Computed values

r2SCAN+rVV10 gives a surface Mo atom (bonded to H and 10 Mo; level with the adsorbate-free surface's top heavy atom; one of 2 alike) beside the adsorbed product of the step EtSH → SEt* + H* (EtSH dissociates at a bond to H) on clean (110) surface of molybdenum (surface coverage 0.89 nm⁻²) (remark: the product may have lower forms) a bond length Mo-H of 2.05 Å, a shortest bond length Mo-Mo of 2.67 Å and a longest bond length Mo-Mo of 3.14 Å.